Relaxed structures from a DFT study of Mn on Ge's site at the 30° Shockley partial in Ge (Fd-3m)

They can include metastable forms and reference structures, such as a clean host or a free molecule. Learned potentials proposed many of the starting structures, and made any amorphous part.

The defect in the dipole's cell (Ge575Mn, charge -2, net moment 5 μB), relaxed in r2SCAN:
576
Lattice="21.4749 -19.7064 0.976 20.3655 19.7064 -0.8394 0 0 16.0607" pbc="T T T"
Ge 12.51 9.426 -0.334
Ge 28.771 10.25 -0.283
Ge 17.224 6.145 -0.162
Ge 26.494 6.957 -0.194
Ge 26.472 9.406 -0.2
Ge 14.851 10.238 -0.212
Ge 14.877 12.71 -0.187
Ge 21.944 2.856 -0.057
Ge 17.28 3.686 -0.096
Ge 24.247 3.684 -0.088
Ge 24.186 6.136 -0.14
Ge 19.546 6.959 -0.135
Ge 19.524 9.417 -0.148
Ge 21.845 10.235 -0.146
Ge 21.852 12.693 -0.114
Ge 17.219 13.518 -0.12
Ge 24.168 13.512 -0.142
Ge 24.206 15.969 -0.075
Ge 17.285 15.98 -0.041
Ge 19.623 16.808 -0.019
Ge 19.75 -0.418 0.084
Ge 15.2 0.403 0.071
Ge 22.05 0.4 0.056
Ge 12.936 -0.432 0.153
Ge 12.969 -2.903 0.285
Ge 29.327 -6.979 0.419
Ge 10.748 -6.305 0.459
Ge 31.656 -6.081 0.538
Ge 10.741 -3.898 0.458
Ge 31.725 -3.575 0.464
Ge 8.411 -7.026 0.583
Ge 6.142 -2.897 0.702
Ge 34.074 -2.846 0.918
Ge 6.203 -0.411 0.878
Ge 3.947 0.428 0.978
Ge 41.293 -0.425 1.113
Ge 39.008 0.416 1.173
Ge 4.233 2.886 1.204
Ge 6.603 3.688 1.284
Ge 34.268 -0.391 1.353
Ge 6.649 6.155 1.371
Ge 34.559 3.763 1.494
Ge 34.583 6.202 1.537
Ge 9.003 6.928 1.592
Ge 11.347 10.271 1.649
Ge 32.255 2.988 1.71
Ge 13.711 6.137 1.749
Ge 29.956 7.005 1.667
Ge 29.943 9.444 1.693
Ge 9.6 -0.655 1.793
Ge 11.435 2.808 1.754
Ge 13.755 3.671 1.832
Ge 27.708 3.692 1.85
Ge 27.665 6.146 1.801
Ge 16.04 6.96 1.829
Ge 16.027 9.425 1.809
Ge 25.314 10.224 1.817
Ge 25.314 12.674 1.844
Ge 18.459 2.861 1.936
Ge 25.41 2.867 1.926
Ge 20.772 3.679 1.938
Ge 20.712 6.136 1.882
Ge 23.026 6.955 1.868
Ge 23.001 9.409 1.857
Ge 18.357 10.238 1.857
Ge 18.374 12.7 1.89
Ge 20.701 13.519 1.905
Ge 30.082 -0.41 2
Ge 25.553 0.415 1.998
Ge 20.755 15.978 1.981
Ge 23.078 16.806 1.959
Ge 16.287 -0.421 2.133
Ge 23.255 -0.42 2.057
Ge 11.749 0.381 2.133
Ge 18.587 0.406 2.088
Ge 18.765 -16.816 2.193
Ge 21.087 -15.984 2.173
Ge 21.141 -13.525 2.247
Ge 21.055 -3.687 2.215
Ge 16.42 -2.877 2.223
Ge 23.362 -2.878 2.209
Ge 16.524 -12.689 2.305
Ge 23.467 -12.703 2.264
Ge 16.526 -10.239 2.332
Ge 23.486 -10.241 2.294
Ge 18.837 -9.419 2.292
Ge 25.816 -9.423 2.342
Ge 18.817 -6.964 2.279
Ge 25.807 -6.957 2.314
Ge 14.174 -6.168 2.345
Ge 21.129 -6.144 2.264
Ge 14.129 -3.714 2.289
Ge 28.058 -3.667 2.291
Ge 32.232 0.629 2.349
Ge 28.139 -6.137 2.395
Ge 9.581 -3.012 2.431
Ge 30.4 -2.84 2.38
Ge 30.499 -10.298 2.523
Ge 11.895 -9.463 2.455
Ge 11.883 -7.024 2.479
Ge 32.839 -6.947 2.572
Ge 7.255 -6.22 2.611
Ge 7.278 -3.781 2.654
Ge 35.193 -6.167 2.792
Ge 7.579 0.374 2.802
Ge 35.269 -3.7 2.892
Ge 37.627 -2.898 2.962
Ge 2.832 -0.427 2.979
Ge 0.548 0.417 3.04
Ge 37.895 -0.436 3.177
Ge 35.636 0.4 3.274
Ge 7.802 2.822 3.273
Ge 35.698 2.885 3.448
Ge 10.179 6.072 3.633
Ge 33.427 7.007 3.565
Ge 10.176 3.577 3.691
Ge 31.094 3.876 3.684
Ge 31.09 6.283 3.687
Ge 12.512 6.938 3.731
Ge 12.514 9.424 3.685
Ge 28.788 10.234 3.731
Ge 26.504 6.964 3.818
Ge 26.477 9.415 3.814
Ge 14.853 10.24 3.808
Ge 14.873 12.713 3.838
Ge 14.949 2.853 3.884
Ge 28.865 2.879 3.857
Ge 17.271 3.679 3.921
Ge 24.25 3.691 3.927
Ge 17.217 6.139 3.854
Ge 24.195 6.144 3.876
Ge 19.54 6.957 3.88
Ge 19.524 9.416 3.865
Ge 21.844 10.238 3.867
Ge 21.86 12.696 3.898
Ge 17.215 13.518 3.904
Ge 24.18 13.513 3.87
Ge 24.23 15.972 3.934
Ge 28.902 0.405 3.984
Ge 21.949 2.861 3.957
Ge 17.281 15.98 3.993
Ge 19.615 16.808 4.008
Ge 19.794 -0.413 4.087
Ge 26.633 -0.422 4.061
Ge 15.073 0.4 4.12
Ge 22.093 0.406 4.058
Ge 22.221 -16.816 4.172
Ge 17.634 -15.98 4.226
Ge 24.561 -15.984 4.196
Ge 17.585 -3.695 4.235
Ge 24.563 -3.69 4.236
Ge 19.884 -2.87 4.207
Ge 12.766 -0.46 4.231
Ge 17.673 -13.523 4.292
Ge 24.622 -13.522 4.275
Ge 19.988 -12.699 4.265
Ge 26.962 -12.709 4.343
Ge 19.998 -10.24 4.296
Ge 15.366 -9.424 4.349
Ge 22.318 -9.421 4.299
Ge 15.346 -6.974 4.341
Ge 22.299 -6.961 4.283
Ge 17.651 -6.15 4.287
Ge 24.623 -6.15 4.309
Ge 12.969 -2.907 4.305
Ge 26.887 -2.872 4.276
Ge 13.068 -10.268 4.43
Ge 26.988 -10.238 4.366
Ge 29.329 -6.942 4.439
Ge 29.33 -9.428 4.492
Ge 10.699 -6.176 4.483
Ge 31.671 -6.092 4.542
Ge 10.681 -3.713 4.49
Ge 31.678 -3.596 4.468
Ge 8.407 -7.025 4.6
Ge 6.187 -2.927 4.707
Ge 6.401 -0.46 4.824
Ge 34.074 -2.862 4.881
Ge 4.1 0.409 4.941
Ge 32.304 0.628 4.918
Ge 41.23 -0.424 5.175
Ge 38.943 0.416 5.248
Ge 4.257 2.879 5.207
Ge 34.446 -0.425 5.254
Ge 6.618 3.681 5.278
Ge 6.659 6.152 5.375
Ge 34.582 3.773 5.476
Ge 34.591 6.21 5.547
Ge 32.287 2.982 5.593
Ge 9.005 6.942 5.594
Ge 29.95 7.013 5.733
Ge 29.941 9.449 5.735
Ge 11.345 10.276 5.662
Ge 11.407 2.783 5.784
Ge 13.701 6.123 5.77
Ge 27.658 6.151 5.823
Ge 16.034 6.95 5.846
Ge 16.028 9.415 5.824
Ge 25.312 10.223 5.833
Ge 30.256 -0.373 5.921
Ge 18.461 2.864 5.948
Ge 25.408 2.865 5.941
Ge 13.738 3.651 5.853
Ge 27.703 3.697 5.863
Ge 20.713 6.139 5.894
Ge 23.023 6.965 5.878
Ge 22.998 9.415 5.871
Ge 18.359 10.231 5.871
Ge 18.381 12.693 5.902
Ge 25.308 12.671 5.866
Ge 20.708 13.516 5.916
Ge 20.771 3.683 5.951
Ge 20.773 15.975 5.988
Ge 23.095 16.808 5.964
Ge 16.322 -0.422 6.097
Ge 23.225 -0.419 6.102
Ge 18.611 0.41 6.069
Ge 25.518 0.409 6.067
Ge 18.755 -16.816 6.218
Ge 21.08 -15.982 6.196
Ge 21.064 -3.688 6.222
Ge 16.413 -2.878 6.229
Ge 23.378 -2.875 6.224
Ge 21.136 -13.522 6.267
Ge 16.53 -12.684 6.314
Ge 23.463 -12.697 6.283
Ge 16.528 -10.235 6.346
Ge 23.486 -10.234 6.313
Ge 18.84 -9.417 6.309
Ge 18.814 -6.962 6.298
Ge 25.809 -6.95 6.34
Ge 21.127 -6.145 6.286
Ge 14.127 -3.717 6.311
Ge 28.095 -3.656 6.323
Ge 11.576 0.35 6.257
Ge 11.895 -9.467 6.442
Ge 25.818 -9.418 6.364
Ge 11.886 -7.03 6.441
Ge 14.178 -6.171 6.353
Ge 28.145 -6.129 6.424
Ge 30.435 -2.809 6.404
Ge 30.491 -10.275 6.532
Ge 32.83 -6.942 6.6
Ge 7.248 -6.225 6.632
Ge 9.549 -3.002 6.582
Ge 7.255 -3.789 6.704
Ge 35.179 -6.158 6.815
Ge 35.22 -3.685 6.914
Ge 2.902 -0.424 6.935
Ge 7.392 0.412 6.927
Ge 37.585 -2.888 6.979
Ge 0.617 0.419 7.009
Ge 37.742 -0.417 7.24
Ge 9.529 -0.649 7.258
Ge 7.766 2.845 7.306
Ge 35.438 0.445 7.357
Ge 35.654 2.913 7.472
Ge 10.169 6.077 7.643
Ge 33.43 7.009 7.578
Ge 10.157 3.585 7.706
Ge 31.151 3.697 7.683
Ge 31.137 6.16 7.692
Ge 12.505 6.941 7.745
Ge 12.512 9.426 7.699
Ge 28.77 10.251 7.747
Ge 26.493 6.958 7.837
Ge 26.472 9.408 7.83
Ge 14.853 10.237 7.818
Ge 14.877 12.707 7.846
Ge 14.964 2.853 7.897
Ge 28.864 2.886 7.869
Ge 17.279 3.686 7.936
Ge 24.239 3.699 7.933
Ge 17.224 6.145 7.87
Ge 24.183 6.148 7.885
Ge 19.546 6.959 7.896
Ge 19.525 9.417 7.884
Ge 21.845 10.237 7.886
Ge 21.853 12.694 7.918
Ge 17.22 13.517 7.908
Ge 24.17 13.513 7.888
Ge 26.757 -0.412 8.049
Ge 29.07 0.437 7.952
Ge 21.939 2.861 7.97
Ge 17.291 15.979 7.984
Ge 24.21 15.97 7.957
Ge 19.629 16.809 8.007
Ge 19.743 -0.415 8.111
Ge 15.199 0.404 8.102
Ge 22.042 0.405 8.086
Ge 22.237 -16.815 8.18
Ge 17.613 -15.983 8.246
Ge 24.575 -15.986 8.2
Ge 17.576 -3.693 8.243
Ge 19.875 -2.872 8.211
Ge 12.935 -0.434 8.184
Ge 17.662 -13.523 8.31
Ge 24.629 -13.523 8.284
Ge 19.981 -12.701 8.283
Ge 19.998 -10.241 8.312
Ge 22.319 -9.419 8.318
Ge 22.305 -6.958 8.302
Ge 17.641 -6.149 8.305
Ge 24.629 -6.141 8.335
Ge 24.567 -3.679 8.255
Ge 12.967 -2.904 8.318
Ge 26.897 -2.866 8.288
Ge 26.969 -12.716 8.353
Ge 13.05 -10.249 8.446
Ge 26.989 -10.243 8.386
Ge 15.361 -9.43 8.365
Ge 15.336 -6.979 8.359
Ge 29.327 -9.424 8.512
Ge 29.318 -6.934 8.481
Ge 10.748 -6.305 8.489
Ge 10.739 -3.898 8.49
Ge 31.652 -3.588 8.52
Ge 8.41 -7.025 8.613
Ge 31.659 -6.087 8.57
Ge 6.145 -2.896 8.734
Ge 34.033 -2.836 8.921
Ge 6.204 -0.411 8.909
Ge 3.948 0.428 9.008
Ge 41.296 -0.425 9.141
Ge 39.011 0.418 9.203
Ge 4.234 2.887 9.234
Ge 6.603 3.688 9.312
Ge 34.261 -0.385 9.381
Ge 6.649 6.155 9.401
Ge 34.559 3.767 9.524
Ge 34.584 6.205 9.567
Ge 9.002 6.933 9.607
Ge 32.253 2.999 9.74
Ge 29.956 7.009 9.698
Ge 29.943 9.447 9.723
Ge 11.344 10.276 9.676
Ge 9.6 -0.655 9.825
Ge 11.435 2.807 9.784
Ge 13.711 6.137 9.78
Ge 27.666 6.148 9.833
Ge 16.027 9.425 9.841
Ge 25.314 10.225 9.848
Ge 25.406 2.885 9.936
Ge 13.755 3.671 9.863
Ge 27.711 3.694 9.89
Ge 20.713 6.136 9.912
Ge 16.04 6.96 9.86
Ge 23.026 6.955 9.9
Ge 23.002 9.409 9.889
Ge 18.357 10.238 9.887
Ge 18.374 12.7 9.92
Ge 25.314 12.675 9.875
Ge 20.701 13.52 9.935
Ge 25.542 0.442 10.023
Ge 18.459 2.861 9.967
Ge 20.772 3.679 9.97
Ge 20.756 15.978 10.01
Ge 23.078 16.806 9.989
Ge 23.25 -0.415 10.079
Ge 30.086 -0.401 10.054
Ge 18.588 0.407 10.12
Ge 18.765 -16.815 10.223
Ge 21.087 -15.983 10.203
Ge 21.051 -3.686 10.224
Ge 23.354 -2.872 10.231
Ge 16.288 -0.421 10.163
Ge 11.75 0.381 10.164
Ge 21.141 -13.524 10.278
Ge 16.525 -12.687 10.335
Ge 23.467 -12.702 10.295
Ge 23.487 -10.239 10.329
Ge 18.838 -9.417 10.323
Ge 18.819 -6.963 10.31
Ge 21.131 -6.143 10.302
Ge 14.129 -3.713 10.321
Ge 16.421 -2.877 10.254
Ge 16.527 -10.237 10.361
Ge 25.816 -9.42 10.382
Ge 25.807 -6.953 10.367
Ge 14.174 -6.167 10.376
Ge 28.036 -3.645 10.37
Ge 32.236 0.645 10.381
Ge 30.495 -10.291 10.542
Ge 11.896 -9.462 10.485
Ge 11.883 -7.024 10.509
Ge 28.133 -6.12 10.469
Ge 9.582 -3.012 10.464
Ge 30.384 -2.83 10.46
Ge 32.831 -6.941 10.622
Ge 7.256 -6.22 10.642
Ge 7.278 -3.781 10.687
Ge 35.187 -6.162 10.817
Ge 7.579 0.375 10.833
Ge 35.254 -3.694 10.902
Ge 37.619 -2.897 10.973
Ge 2.831 -0.426 11.009
Ge 0.547 0.416 11.07
Ge 37.894 -0.438 11.203
Ge 35.638 0.399 11.304
Ge 7.801 2.824 11.303
Ge 35.697 2.885 11.477
Ge 33.428 7.009 11.596
Ge 10.174 3.583 11.717
Ge 31.091 3.881 11.716
Ge 10.176 6.079 11.657
Ge 31.09 6.287 11.717
Ge 12.51 9.427 11.715
Ge 12.51 6.941 11.758
Ge 26.478 9.414 11.845
Ge 14.848 10.245 11.836
Ge 28.789 10.233 11.763
Ge 14.95 2.853 11.915
Ge 28.868 2.866 11.894
Ge 17.217 6.139 11.885
Ge 24.198 6.137 11.905
Ge 19.541 6.956 11.912
Ge 26.505 6.963 11.85
Ge 19.524 9.416 11.896
Ge 21.844 10.236 11.899
Ge 14.869 12.718 11.867
Ge 21.859 12.695 11.929
Ge 17.211 13.52 11.931
Ge 24.179 13.513 11.901
Ge 28.897 0.391 12.043
Ge 21.952 2.858 11.987
Ge 17.273 3.678 11.953
Ge 24.255 3.682 11.958
Ge 17.271 15.982 12.014
Ge 24.227 15.972 11.966
Ge 19.608 16.808 12.033
Ge 19.798 -0.414 12.115
Ge 26.608 -0.411 12.057
Ge 22.099 0.404 12.093
Ge 22.219 -16.818 12.202
Ge 24.559 -15.986 12.225
Ge 24.56 -3.666 12.238
Ge 19.898 -2.871 12.234
Ge 15.075 0.4 12.151
Ge 17.633 -15.98 12.255
Ge 17.673 -13.522 12.322
Ge 24.62 -13.525 12.306
Ge 19.987 -12.699 12.296
Ge 19.999 -10.239 12.326
Ge 22.318 -9.419 12.333
Ge 22.313 -6.957 12.319
Ge 17.654 -6.149 12.318
Ge 17.596 -3.694 12.262
Ge 12.972 -2.906 12.338
Ge 26.845 -2.819 12.338
Ge 12.768 -0.458 12.262
Ge 26.96 -12.71 12.372
Ge 26.99 -10.241 12.404
Ge 15.368 -9.423 12.379
Ge 15.349 -6.973 12.371
Ge 24.633 -6.132 12.362
Ge 13.069 -10.267 12.46
Ge 29.335 -9.434 12.512
Ge 29.313 -6.957 12.52
Ge 10.7 -6.176 12.514
Ge 10.684 -3.713 12.521
Ge 31.697 -3.572 12.549
Ge 8.407 -7.026 12.631
Ge 31.653 -6.076 12.582
Ge 6.185 -2.926 12.739
Ge 34.089 -2.858 12.901
Ge 6.4 -0.459 12.855
Ge 32.306 0.653 12.941
Ge 4.099 0.408 12.972
Ge 41.226 -0.425 13.204
Ge 4.255 2.878 13.237
Ge 34.44 -0.42 13.28
Ge 38.938 0.412 13.277
Ge 6.616 3.682 13.308
Ge 6.658 6.152 13.405
Ge 34.589 3.784 13.507
Ge 32.298 2.998 13.62
Ge 34.597 6.217 13.577
Ge 9.005 6.941 13.623
Ge 11.341 10.279 13.692
Ge 11.404 2.79 13.814
Ge 13.699 6.125 13.799
Ge 29.951 7.011 13.766
Ge 29.943 9.448 13.767
Ge 13.738 3.653 13.883
Ge 27.704 3.694 13.894
Ge 20.715 6.136 13.924
Ge 27.66 6.148 13.854
Ge 16.032 6.952 13.876
Ge 23.028 6.955 13.91
Ge 16.024 9.419 13.853
Ge 23 9.408 13.902
Ge 18.356 10.233 13.901
Ge 25.312 10.221 13.864
Ge 18.378 12.695 13.931
Ge 25.308 12.671 13.896
Ge 20.706 13.517 13.946
Ge 30.3 -0.406 13.954
Ge 18.465 2.862 13.979
Ge 25.412 2.854 13.975
Ge 20.776 3.679 13.983
Ge 20.764 15.976 14.017
Ge 23.088 16.807 13.994
Ge 16.327 -0.422 14.128
Ge 23.235 -0.424 14.134
Ge 18.617 0.407 14.101
Ge 25.529 0.4 14.1
Ge 18.75 -16.821 14.247
Ge 21.074 -15.989 14.226
Ge 21.13 -13.531 14.297
Ge 16.535 -12.679 14.344
Ge 23.453 -12.709 14.313
Ge 23.479 -10.251 14.343
Ge 18.842 -9.414 14.339
Ge 18.82 -6.96 14.329
Ge 21.131 -6.142 14.317
Ge 14.135 -3.716 14.342
Ge 21.078 -3.685 14.254
Mn 28.143 -3.642 14.279
Ge 16.426 -2.878 14.26
Ge 23.392 -2.881 14.256
Ge 11.575 0.355 14.286
Ge 16.532 -10.231 14.376
Ge 25.8 -9.426 14.394
Ge 25.848 -6.968 14.374
Ge 14.18 -6.17 14.384
Ge 11.896 -9.467 14.472
Ge 11.888 -7.03 14.472
Ge 28.152 -6.098 14.49
Ge 30.458 -2.825 14.495
Ge 30.49 -10.281 14.559
Ge 32.827 -6.939 14.629
Ge 9.549 -3.001 14.612
Ge 7.248 -6.226 14.663
Ge 7.255 -3.789 14.734
Ge 35.176 -6.153 14.844
Ge 35.228 -3.681 14.942
Ge 37.588 -2.889 15.008
Ge 2.899 -0.424 14.966
Ge 0.613 0.417 15.04
Ge 7.392 0.413 14.957
Ge 9.529 -0.649 15.287
Ge 37.739 -0.419 15.271
Ge 7.765 2.846 15.336
Ge 35.434 0.445 15.384
Ge 35.654 2.912 15.502
Ge 33.43 7.008 15.609
Ge 10.155 3.59 15.739
Ge 31.15 3.688 15.712
Ge 10.166 6.083 15.677
Ge 31.138 6.152 15.724
Ge 12.505 6.941 15.776
Ge 14.965 2.853 15.927
Ge 28.863 2.867 15.896
Ge 29.057 0.417 15.955
Ge 26.75 -0.459 16.09
Ge 22.235 -16.817 16.21
Ge 24.573 -15.988 16.231
Ge 19.89 -2.874 16.248
Ge 17.612 -15.984 16.277
Ge 17.662 -13.525 16.341
Ge 24.628 -13.527 16.313
Ge 19.98 -12.703 16.313
Ge 19.998 -10.242 16.343
Ge 22.317 -9.42 16.345
Ge 22.313 -6.958 16.329
Ge 17.642 -6.149 16.334
Ge 24.633 -6.135 16.344
Ge 17.588 -3.692 16.278
Ge 24.58 -3.667 16.305
Ge 26.909 -2.914 16.263
Ge 26.968 -12.718 16.383
Ge 26.993 -10.247 16.409
Ge 15.362 -9.43 16.395
Ge 15.337 -6.979 16.389
Ge 13.051 -10.251 16.477
Ge 29.339 -9.448 16.556
